{"formula": "Pd₂Ba₈As", "sg": "P1̄", "xc": "r2SCAN+rVV10", "formation energy from the elements [eV per atom]": -0.49}
{"formula": "TiCr₂ZnO₆", "sg": "R3", "xc": "r2SCAN+U", "Curie point Tc [K]": 28, "T_ord (mean field) [K]": 40, "θCW [K]": 40, "total magnon bandwidth W_mag [meV]": 13, "magnon stiffness [meV Å²]": 15, "micromagnetic exchange stiffness [pJ/m]": 0.36}
{"formula": "Cd₃Ba₄Li₂As₆", "sg": "Cmcm", "xc": "r2SCAN+rVV10 shifted to the HSE06 gap", "theoretical excess of the optical onset over the energy gap [eV]": 0.28, "absorption threshold for vertical transitions at α = 10 μm⁻¹ [eV]": 1.84, "absorption coefficient at 589 nm from direct transitions [per μm]": 15, "ideal solar conversion efficiency of a 0.5 micron thick PV cell without phonon-assisted absorption [%]": 24.7}
{"formula": "Na₄ZnP₆O₁₈·6H₂O", "sg": "P1̄", "xc": "DFT-r2SCAN", "energy above the hull (EAH) [meV/atom]": 24, "cohesive energy (E_coh) [eV per atom]": 4.46, "crystallographic density Dx [g/cm3]": 2.35}
{"formula": "MoTa₂Ti₆", "sg": "P3̄", "xc": "DFT-r2SCAN", "DOS at EF with SOC [per eV per atom]": 0.96}
{"formula": "Co₂ZrSc", "sg": "P4/mmm", "xc": "DFT-r2SCAN", "Sc 3d partial density of states at the Fermi level per eV per Sc atom": 0.32, "Zr 4d partial density of states at the Fermi level per eV per Zr atom": 0.43, "Co 3d partial density of states at the Fermi level per eV per Co atom": 0.15}
{"formula": "Sr2MnTaO6", "sg": "C2/m", "xc": "r2SCAN+U", "occupation n_3d per Mn atom": 4.9, "DOS-weighted average of E − E_VBM over occupied Mn 3d states [eV]": -3.97, "occupation n_5d per Ta atom": 2.4, "DOS-weighted average of E − E_VBM over occupied Ta 5d states [eV]": -4.85, "occupation n_2p per O atom": 5.1, "DOS-weighted average of E − E_VBM over occupied O 2p states [eV]": -3.39}
{"formula": "Ce2Br5", "sg": "P21/m", "xc": "r2SCAN+U", "valence-band effective DOS at 300 K [cm⁻³]": 1.1e+20, "energy offset ΔE to the next same-spin valence band [eV]": 0.00}